crystal, space group, system, method, remark, result
BiSO, I4/mmm, "neutral Bi vacancy, 30-atom cell", HSE, doubtful, computed maximum gap around the Fermi energy 0.806 eV; M_tot per cell 3 μB; max. atomic spin moment ms 0.220 μB
cubic perovskite caesium manganese chloride, -, -, GGA-PBEsol, -, max. atomic spin moment ms 4.336 μB
Ga1 O5 Sr1 Ta1, No. 15, "(010) facet, 9.2 Å thick", HSE, -, ionization potential 6.5 eV
Ca2Ga3Al, Cm, -, GGA-PBEsol, -, density of states within about 0.2 eV of the Fermi energy 0.351 states/eV per atom; GH 36.88 GPa; aggregate Young's modulus Y (VRH) 90.55 GPa; νH 0.228; polycrystalline longitudinal sound velocity 4.987 km/s; transverse acoustic velocity vT in polycrystalline form 2.961 km/s
Sb1 Sc1 Se2 Te1, No. 1, "Cl substitutional on Te (next to 2 Sb and 1 Sc), substitution level 1/6", DFT-LDA, -, computed maximum gap around the Fermi energy 0.397 eV; computed HOMO-LUMO gap 0.000 eV
Pb4 S1 Se3 Sn1 Te1, No. 6, -, HSE, doubtful: it includes the strain energy of another functional's geometry, mixing energy relative to Pb₄SnSe₃Te₂ and Pb₄SnSe₃S₂ in the R3m structure 17.92 meV atom⁻¹
Au2 In1 Y1, -, "(112̄0) surface slab, thickness ≈ 9 Å, indices referred to the ordered cell", DFT-LDA, -, work function Φ 4.3 eV
Cu2 Ge1 Y2, No. 12, -, GGA-PBEsol, -, cell volume per atom 19 Å³/atom